Computed values

| Crystal | System | Theory | Remark | Result |
|---|---|---|---|---|
| scandium-doped wurtzite AlN (27.1% of cation sites) | (0001)-oriented film at +1% biaxial strain, single Al35Sc13N48 special quasirandom structure, monodomain | r2SCAN+rVV10 | not checked against measurements | elastic stiffness constant C11 317 GPa; elastic stiffness constant C12 141 GPa; elastic stiffness constant C13 129 GPa; elastic stiffness constant C33 216 GPa; elastic stiffness constant C44 111 GPa |
| polar o-phase of Hf0.5Zr0.5O2 (Pca2₁) | ε_biax = 0%, (111) film, one Hf16Zr16O64 SQS, monodomain, axes: 1 long, 3 along P (P = 0 in fluorite) | r2SCAN+rVV10 | not checked against measurements | elastic stiffness constant C11 396 GPa; elastic stiffness constant C22 405 GPa; elastic stiffness constant C33 391 GPa; elastic stiffness constant C23 131 GPa; elastic stiffness constant C13 116 GPa; elastic stiffness constant C12 154 GPa |
| lanthanum-doped wurtzite GaN (8.33% of cation sites) | (0001)-oriented film at 0% biaxial strain, single Ga44La4N48 special quasirandom structure, monodomain | LDA | not checked against measurements | elastic stiffness constant C11 306 GPa; elastic stiffness constant C12 134 GPa; elastic stiffness constant C13 108 GPa; elastic stiffness constant C33 339 GPa; elastic stiffness constant C44 79 GPa |
| wurtzite Al0.67Sc0.33N co-doped with Mg (8.33% of cation sites) and Hf (8.33% of cation sites) | σ = 0, monodomain, single SQS configuration, Al24Sc16Hf4Mg4N48 | r2SCAN+rVV10 | not checked against measurements | elastic stiffness constant C11 284 GPa; elastic stiffness constant C12 155 GPa; elastic stiffness constant C13 137 GPa; elastic stiffness constant C33 140 GPa; elastic stiffness constant C44 107 GPa |
| polar orthorhombic (Pca21) Hf0.5Zr0.5O2 with Ca on 3.12% of the cation sites and compensating vacancies on 1.56% of the O sites | stress-free, one quasi-random Zr16Hf15CaO63 cell, single domain, axis 1 the long one and 3 along the polarization as counted from fluorite | HSE06 | not checked against measurements | elastic stiffness constant C11 354 GPa; elastic stiffness constant C22 398 GPa; elastic stiffness constant C33 397 GPa; elastic stiffness constant C23 130 GPa; elastic stiffness constant C13 106 GPa; elastic stiffness constant C12 138 GPa |
| polar orthorhombic (Pca21) HfO2 with Al on 6.25% of the cation sites and Nb on 6.25% of the cation sites | (001) film at 0% biaxial strain, one quasi-random Hf28Al2Nb2O64 cell, single domain, axis 1 the long one and 3 along the polarization as counted from fluorite | PBEsol | not checked against measurements | elastic stiffness constant C11 338 GPa; elastic stiffness constant C22 385 GPa; elastic stiffness constant C33 386 GPa; elastic stiffness constant C23 129 GPa; elastic stiffness constant C13 100 GPa; elastic stiffness constant C12 129 GPa |
| wurtzite AlN co-doped with Mg (8.33% of cation sites) and Zr (8.33% of cation sites) | (0001)-oriented film at -1% biaxial strain, single Al40Mg4Zr4N48 special quasirandom structure, monodomain | r²SCAN | not checked against measurements | elastic stiffness constant C11 367 GPa; elastic stiffness constant C12 151 GPa; elastic stiffness constant C13 115 GPa; elastic stiffness constant C33 331 GPa; elastic stiffness constant C44 103 GPa |
| cation-substituted wurtzite AlN with 12.5 Mg and 12.5 Hf atoms per 100 cation sites and all dopants in every other cation layer perpendicular to the c axis | fully relaxed Al36Mg6Hf6N48 supercell, single-domain | r²SCAN | not checked against measurements | elastic stiffness constant C11 330 GPa; elastic stiffness constant C12 131 GPa; elastic stiffness constant C13 115 GPa; elastic stiffness constant C33 289 GPa; elastic stiffness constant C44 99 GPa |
| wurtzite GaN with Ca on 16.7% of the cation sites and Ti on 16.7% of the cation sites | stress-free, one quasi-random Ga32Ca8Ti8N48 cell, single domain | LDA | not checked against measurements | elastic stiffness constant C11 264 GPa; elastic stiffness constant C12 133 GPa; elastic stiffness constant C13 115 GPa; elastic stiffness constant C33 241 GPa; elastic stiffness constant C44 67 GPa |
| polar orthorhombic (Pca21) ZrO2 with La on 6.25% of the cation sites and H on 3.12% of the anion sites | stress-free, one quasi-random Zr30La2O62H2 cell, single domain, axis 1 the long one and 3 along the polarization as counted from fluorite | LDA | not checked against measurements | elastic stiffness constant C11 370 GPa; elastic stiffness constant C22 368 GPa; elastic stiffness constant C33 352 GPa; elastic stiffness constant C23 130 GPa; elastic stiffness constant C13 122 GPa; elastic stiffness constant C12 156 GPa |
| wurtzite Al0.75Sc0.25N co-doped with Mg (4.17% of cation sites) and Hf (4.17% of cation sites) | σ = 0, monodomain, single SQS configuration, Al32Sc12Hf2Mg2N48 | r2SCAN+rVV10 | not checked against measurements | elastic stiffness constant C11 314 GPa; elastic stiffness constant C12 147 GPa; elastic stiffness constant C13 131 GPa; elastic stiffness constant C33 225 GPa; elastic stiffness constant C44 102 GPa |
| La,Nb-codoped polar orthorhombic ZrO2 (Pca2₁) with 3.12% La and 3.12% Nb on the cation sites | zero stress, single Zr30LaNbO64 SQS, single domain, axis 1 ∥ long axis, axis 3 ∥ P (fluorite reference) | r²SCAN | not checked against measurements | elastic stiffness constant C11 323 GPa; elastic stiffness constant C22 376 GPa; elastic stiffness constant C33 365 GPa; elastic stiffness constant C23 125 GPa; elastic stiffness constant C13 94 GPa; elastic stiffness constant C12 125 GPa |
| polar o-phase of HfO2 (Pca2₁) | (101) thin film under +1% epitaxial strain, equal biaxial, single-domain, Cartesian 1 along the longest lattice vector, 3 along +P with fluorite as the zero of polarization | r²SCAN | not checked against measurements | elastic stiffness constant C11 359 GPa; elastic stiffness constant C22 416 GPa; elastic stiffness constant C33 405 GPa; elastic stiffness constant C23 127 GPa; elastic stiffness constant C13 100 GPa; elastic stiffness constant C12 129 GPa |
| polar Pca2₁ ZrO2 containing Sc on 6.25% of cation sites together with compensating O-site vacancies on 1.56% of O sites | ε_biax = +2%, (001) film, one Zr30Sc2O63 SQS, monodomain, axes: 1 long, 3 along P (P = 0 in fluorite) | r2SCAN+rVV10 | not checked against measurements | elastic stiffness constant C11 253 GPa; elastic stiffness constant C22 352 GPa; elastic stiffness constant C33 344 GPa; elastic stiffness constant C23 107 GPa; elastic stiffness constant C13 74 GPa; elastic stiffness constant C12 76 GPa |
| Sc-doped wurtzite GaN with Sc on 16.7% of cation sites, confined to alternate (0001) planes | fully relaxed Ga40Sc8N48 supercell, single-domain | r2SCAN+rVV10 | not checked against measurements | elastic stiffness constant C11 320 GPa; elastic stiffness constant C12 137 GPa; elastic stiffness constant C13 114 GPa; elastic stiffness constant C33 322 GPa; elastic stiffness constant C44 81 GPa |
| polar Pca2₁ Hf0.5Zr0.5O2 containing Ca on 3.12% of cation sites together with compensating O-site vacancies on 1.56% of O sites | ε_biax = -1%, (111) film, one Zr16Hf15CaO63 SQS, monodomain, axes: 1 long, 3 along P (P = 0 in fluorite) | LDA | not checked against measurements | elastic stiffness constant C11 417 GPa; elastic stiffness constant C22 399 GPa; elastic stiffness constant C33 385 GPa; elastic stiffness constant C23 139 GPa; elastic stiffness constant C13 145 GPa; elastic stiffness constant C12 178 GPa |